With DFT-LDA, we obtain for RP Ca3Zr2O7 ((001) film at +2% biaxial strain, space group Cmc21) (remark: not checked against measurements) a strain energy relative to the stress-free cell of 140.2 meV per formula unit and a mean in-plane stress (positive if tensile) of 5.4 GPa. Calculations on NaCl-type MgO with 2 Be substituted for Mg per 16 formula units ((001) layer commensurately strained to TiN, single SQS realization, P1 space group) with DFT-LDA (remark: not checked against measurements) yield a strain energy relative to the stress-free cell of 2.3 meV per formula unit, a mean in-plane stress (positive if tensile) of 2.3 GPa and an imposed biaxial strain (positive if tensile) of 0.86 %. With GGA-PBEsol, we obtain for rutile-structured TiO2 ((110)-oriented film under -3% biaxial strain, space group Imma) (remark: not checked against measurements; functionals give different space groups) a strain energy relative to the stress-free cell of 104.0 meV per formula unit and a mean in-plane stress (positive if tensile) of -18.1 GPa. Calculations on Ruddlesden-Popper Sr5Ti4O13 ((001) film clamped to the lattice of SrMoO3, space group Cmc21) with DFT-LDA (remark: not checked against measurements) yield a strain energy relative to the stress-free cell of 150.2 meV per formula unit, a mean in-plane stress (positive if tensile) of 4.5 GPa and an imposed biaxial strain (positive if tensile) of 1.85 %. With DFT-LDA, we obtain for rutile-type TiO2 with 2 substitutional Al on the Ti sublattice and 1 vacancy on the O sublattice per 8-formula-unit cell (lowest-energy configuration found, (101) film under -2% biaxial strain, space group P1) (remark: not checked against measurements) a strain energy relative to the stress-free cell of 26.3 meV per formula unit and a mean in-plane stress (positive if tensile) of -7.4 GPa. Calculations on rutile-type TiO2 with 2 substitutional Y on the Ti sublattice and 1 vacancy on the O sublattice per 8-formula-unit cell (fully strained (110) epilayer on RuO2, lowest-energy configuration sampled, SG Cm) with DFT-LDA (remark: not checked against measurements; the rutile cell is partly reconstructed; for one orientation of the dopants) yield a strain energy relative to the stress-free cell of 54.6 meV per formula unit, a mean in-plane stress (positive if tensile) of -3.1 GPa, a strain imposed on the film's plane through the basal lattice constant (positive if tensile) of -5.65 % and a strain imposed on the film's plane through lattice constant c (positive if tensile) of -0.73 %. Calculations on rutile TiO2 with 2 Al for Ti and 1 O vacancy in 8 formula units (lowest arrangement found, (110) film strained 50% of the way to the lattice of MoO2, space group Cm) with GGA-PBEsol (remark: not checked against measurements) yield a strain energy relative to the stress-free cell of 45.6 meV per formula unit, a mean in-plane stress (positive if tensile) of 0.3 GPa, a strain imposed on the film's plane through the basal lattice constant (positive if tensile) of 3.27 % and a strain imposed on the film's plane through lattice constant c (positive if tensile) of -2.96 %. Calculations on perovskite-phase SrZrO3 ((110)-oriented film under +2% biaxial strain, Pnma phase) with DFT-LDA (remark: not checked against measurements) yield a strain energy relative to the stress-free cell of 38.7 meV per formula unit and a mean in-plane stress (positive if tensile) of 4.9 GPa. With DFT-LDA, we obtain for perovskite SrTiO3 with 4 Ca for Sr in 8 formula units (one quasi-random cell, (001) film at -2% biaxial strain, space group P42mc) (remark: not checked against measurements; the perovskite cell's tilts and polarity may come from its cation order; for one orientation of the dopants) a strain energy relative to the stress-free cell of 53.6 meV per formula unit. With DFT-LDA, we obtain for rutile TiO2 ((111) film strained 25% of the way to the lattice of RuO2, space group C2/m) (remark: not checked against measurements) a strain energy relative to the stress-free cell of 1.9 meV per formula unit, a mean in-plane stress (positive if tensile) of -1.1 GPa, a strain imposed on the film's plane through the basal lattice constant (positive if tensile) of -0.67 % and a strain imposed on the film's plane through lattice constant c (positive if tensile) of 1.35 %. Calculations on perovskite CaHfO3 ((111) film at 0% biaxial strain, space group P21/c) with GGA-PBEsol (remark: not checked against measurements) yield a strain energy relative to the stress-free cell of 11.0 meV per formula unit and a mean in-plane stress (positive if tensile) of 1.6 GPa. With GGA-PBEsol, we obtain for rutile-structured TiO2 ((001) film, 50% of the mismatch with WO2 accommodated elastically, space group I-4) (remark: not checked against measurements) a strain energy relative to the stress-free cell of 56.0 meV per formula unit, a mean in-plane stress (positive if tensile) of 7.8 GPa and an imposed biaxial strain (positive if tensile) of 3.23 %.